Formula & Space group & System & Theory & Remark & Result \\
\hline
SrLa3Al8 & Cm & neutral La-on-Al antisite defect (site 1 of 4), 36 atoms per supercell, pure elements as reference & PET-MAD-S 1.6 (machine-learned potential) & - & formation enthalpy 1.7 eV \\
Y2Ni4Ge3Si & P-4m2 & neutral Ge-on-Ni antisite defect (site 1 of 3), 30 atoms per supercell, pure elements as reference & r²SCAN-L & doubtful: it includes the strain energy of another functional's geometry & formation enthalpy 1.1 eV \\
Ca2Au2Al & - & slab model of the (100) surface, around 15 Å in thickness, indices relative to the ordered structure's axes, outermost Au exchanged for Cu & PBEsol & - & E_vac − E_F 2.7 eV \\
LiTlCl4 & C2/m & two-dimensional (2D) nanosheet, 3-layer slab & HSE06+D3 & - & cleavage energy 0.1 J m⁻² \\
CaPt2AlGe & P4/nmm & Pb substituting for Al, 25% Pb doping & r²SCAN & - & a 4.241 Å; c-axis lattice parameter 10.68 Å; average nearest-neighbor distance at the 4-coordinate dopant site 2.725 Å; volumetric strain based on volume per atom 3.377 % \\
LaCo2Ga5 & Immm & (100) facet, thickness t = 9.9 Å & MS-B86bl & - & E_vac − E_F 4.1 eV \\
RaS2 & C2/c & (010) facet, thickness t = 7.2 Å & r²SCAN & - & CBM depth below vacuum 1.6 eV \\
CuHgF5 & C2/m & Cd substituting for Hg, 1 in 4 & PBEsol+DMFT & - & largest local d moment surviving at long times in the paramagnet 1.826 μ_B; largest equal-time local magnetic moment of any d shell 1.867 μ_B \\
Sc3Rh4Ga & R-3m & Al substituting for Ga, site fraction 1/4 & PBEsol & - & DOS within ~0.4 eV of E_F 0.329 states/eV per atom \\
InGa5Al2N8 & P-42m & Sn substituting for Ga (site 1 of 2), site fraction 1/10 & HSE06 & - & calculated max. energy gap near E_F 2.524 eV; calculated energy gap between occupied and unoccupied states 0.000 eV \\
TeAsI & P21/m & two-dimensional (2D) nanosheet, 3-layer slab & LDA & - & calculated smallest valence-to-conduction band gap at the same k-point 0.978 eV \\
CaRuCuSi2 & I-4m2 & (100) facet, thickness t = 11.9 Å & N12 & doubtful: it includes the strain energy of another functional's geometry & γ_surf 1.6 J m⁻² \\
SrSiO3 & Pm-3m & Ir substituting for Sr, 1 in 8 & DD-r²SCANH & - & calculated max. energy gap near E_F 4.471 eV; calculated energy gap between occupied and unoccupied states 4.471 eV; M_tot per cell 3 μ_B; largest on-site spin moment 2.489 μ_B \\
Pt7Ni2 & - & slab model of the (11-20) surface, thickness ≈ 7 Å, indexed as {211} in the underlying cubic cell, Ir substituted for the outermost Pt & HSE06 & - & calculated bandgap 0.0 eV \\
Ti3Ag & P4/nmm & - & r²SCAN+SOC & - & DOS within ~0.4 eV of E_F 1.095 states/eV per atom \\
MgCd3HgSeTe4 & Cm & - & HSE06 & - & enthalpy of formation -0.6 eV/atom \\
Sr3Pt4Al4 & I-42m & Ge substituting for Al, site fraction 1/12 & PBEsol & - & substitution energy 0.1 eV \\
Mg15Y & P-6m2 & - & LDA & - & DOS within ~0.4 eV of E_F 0.505 states/eV per atom \\
ZrFeNi4 & F-43m & Cu substituting for Ni, site fraction 1/16 & r²SCAN & - & a 6.711 Å; average nearest-neighbor distance at the 6-coordinate dopant site 2.395 Å; volumetric strain based on volume per atom 0.390 % \\
Sc4CoCu3 & P4/mmm & Zn substituting for Cu (site 1 of 2), site fraction 1/12 & PBEsol & doubtful & M_tot per cell 1.372 μ_B \\
kagome metal potassium vanadium antimonide & - & In substituting for Sb (3-fold site), site fraction 1/15 & TM & - & DOS within ~0.4 eV of E_F 0.591 states/eV per atom \\
InAu2Sb & P4/mmm & (110) facet, thickness t = 11.2 Å & r²SCAN & - & average nearest-neighbour interatomic distance 2.783 Å; film thickness measured between the outermost atomic centers 9.066 Å; shortest interatomic distance d_min 2.723 Å \\
Nb3SnS6 & P6322 & neutral S-on-Sn antisite defect, supercell of 40 atoms & r²SCAN+D3(BJ) & - & DOS within ~0.4 eV of E_F 0.410 states/eV per atom \\
La3Au4Sn2 & C2/m & (010) facet, thickness t = 4.7 Å & HSE06 & doubtful & DOS within ~0.2 eV of E_F 0.327 states/eV per atom \\